Computed values

When an α-In2Se3-type monolayer of In2S3 at the transition state of uniform reversal with its dipole like the polar form's (the polar form is taken with its fourfold metal below and sixfold above, in an applied vertical field D/ε0, positive upward, atoms held fixed) is calculated with DFT (LDA) (remark: not checked against measurements), the energy relative to its polar form at 2 V/nm is -11.33 meV per 5-atom cell.